Computed values

RPA, on RPBE's structures predicts that the (010) face of Ti₃HfN₂ (space group Amm2) has an adsorption energy of CO in the random phase approximation of -2.12 eV. RPA, on RPBE's structures gives the (100) surface of Sc5Zr2WN8 (space group C2/m) (sites: 2) an adsorption energy of CO in the random phase approximation of -1.42 eV. RPA, on RPBE's structures gives the (0001) surface of Ni2ZnSi3 (space group R3m) (sites: 2) an adsorption energy of CO in the random phase approximation of -0.79 eV. RPA, on RPBE's structures predicts that the (100) face of In₂Rh₃Ti (space group Cmmm) (sites: 2) has an adsorption energy of CO in the random phase approximation of -1.25 eV. RPA, on RPBE's structures predicts that the (111) face of IrRuTi₂ (space group P4/mmm) (sites: 2) has an adsorption energy of CO in the random phase approximation of -1.68 eV. RPA, on RPBE's structures predicts that the (112̄0) face of Zn₂Ni₂Ge (space group P3̄m1) has an adsorption energy of CO in the random phase approximation of -1.25 eV. RPA, on RPBE's structures gives the (101) face of Ir₄TiHfSc₂ (space group Immm) (sites: 2) an adsorption energy of CO in the random phase approximation of -1.39 eV. RPA, on RPBE's structures gives the (0001) face of Zn₂Ni₃Ge₄ (space group P3̄m1) (sites: 2) an adsorption energy of CO in the random phase approximation of -0.39 eV.